an extra In atom in amorphous Ru50Ti50, relaxed from the largest voids, mean over sites by r2SCAN meta-GGA (remark: a learned potential made the glass) -> Bader charge of In (at rest) -0.22 e, Bader volume of In (at rest) 18.9 Å³, magnetic moment of In (at rest) 0 μB, distance from In to its nearest atom (at rest) 2.65 Å
clean W(110) surface, In atom (in C2H6In; bonded to 2 C, and to 4 W of the surface) of the adsorbed product of the step InMe3 → InMe2* + Me*, coverage = 0.88/nm2 by r2SCAN on r2SCAN+rVV10 geometries (remark: the product may have lower forms) -> Bader charge of In (ground state) 0.62 e, Bader charge of In (with the core hole, counting its charge) 0.64 e, adsorbate's gain of Bader electrons with the core hole (which overstates the charge transfer) 0.96
tungsten nitride WN (space group Pm-3m), one extra In atom, having replaced one W by kick-out, that W pushed off its site by r2SCAN meta-GGA -> Bader charge of In 1.31 e, magnetic moment of In 0 μB, relaxation volume 13.0 Å³, shortest In-N distance 2.13 Å
hydroxylated (111)-oriented slab of bixbyite In₂O₃ with 3.4 bridged OH groups per nm², surface In atom (bonded to 5 O, and to N of the adsorbate; 1.7 Å below the adsorbate-free surface's top heavy atom; one of 3 alike) beside the adsorbed product of the step OH* + N2H4 → NHNH2* + H2O, coverage = 0.56/nm2 by r2SCAN on r2SCAN+rVV10 geometries (remark: the product may have lower forms) -> Bader charge of In (ground state) 1.90 e, Bader charge of In (with the core hole, counting its charge) 2.32 e, range of the initial-state In 3d5/2 shifts over the like atoms (highest less lowest) 0.13 eV